Simulation summary

Crystal & Symmetry & Theory & Remark & Result \\
\hline
Pnma Ca2Si(100) on P42/mnm TiO2(100) & - & r²SCAN+rVV10 with HSE06 band edges & - & hole barrier from Ca$_{2}$Si into TiO$_{2}$ 3.39 eV; electron barrier from TiO$_{2}$ into Ca$_{2}$Si 0.693 eV \\
a-HfO$_{2}$/BaMo interface & - & DFT (r2SCAN) & a learned potential made the glass; this method failed a lab check: effective work function on HfO₂ & Φ$_{m}$,eff 3.31 eV \\
a-Zr$_{0.8}$Al$_{0.2}$O$_{1.9}$ on gallium nitride & - & dielectric-dependent PBE0 & a learned potential made the glass & calculated dielectric film band gap (E$_{g}$) 5.80 eV \\
film of platinum(111) on hafnium silicate (100) & - & r²SCAN+rVV10 & this method failed a lab check: a work of adhesion's change between two substrates & work of interfacial separation per unit area 0.910 J m⁻²; metal–substrate work of adhesion W$_{a}$ (not exceeding 2σ_metal) 0.906 J m⁻²; contact angle 125 deg \\
MnNi$_{3}$Ge$_{2}$ (manganese nickel germanide) & #194 & DFT (r2SCAN) & - & maximum atomic magnetic moment μ$_{max}$ 3.85 μB; magnetic polarization J 0.00 T; absolute DOS spin polarization at E$_{F}$ 0.00 %; energy gain of the FM state over the most stable alternative spin configuration -16 meV per magnetic atom \\
α-B$_{6}$O(01$\bar{1}$2) on a cubic beryllium selenide (110) substrate & - & r²SCAN+rVV10 & - & interface separation energy 1.90 J m⁻²; shortest film–substrate distance 1.62 Å; interface dipole potential step ΔV 0.509 eV \\
monoclinic niobium diarsenide (001) deposited on orthorhombic tin monosulfide (100) & - & r²SCAN+rVV10 with HSE06 band edges & this method failed a lab check: a barrier's change between two metals on one substrate & p-type barrier height 1.22 eV \\
hexagonal hafnium(0001) on a tetragonal copper dialuminide (110) substrate & - & r²SCAN+rVV10 & - & interface separation energy 3.44 J m⁻²; shortest film–substrate distance 2.70 Å; interfacial contact potential 0.151 eV \\
orthorhombic titanium digermanide (111) on a monoclinic gadolinium niobate (110) substrate, fit 2 & - & r²SCAN+rVV10 & - & shortest film–substrate distance 1.92 Å; interface dipole potential step ΔV 1.44 eV \\
gallium antimonide (110)–zirconium disilicide interface & - & DFT (r2SCAN) & - & specific interfacial energy 0.684 J m⁻² \\
fcc platinum(111) on a cubic indium phosphide (111)B substrate & - & r²SCAN+rVV10 & this method failed a lab check: work of separation & interface separation energy 2.87 J m⁻² \\
fcc platinum(111) deposited on rhombohedral Ba$_{3}$W$_{2}$O$_{9}$(01$\bar{1}$2) & - & r²SCAN+rVV10 with HSE06 band edges & this method failed a lab check: a barrier's change between two metals on one substrate & n-type barrier height 2.20 eV; p-type barrier height 2.73 eV \\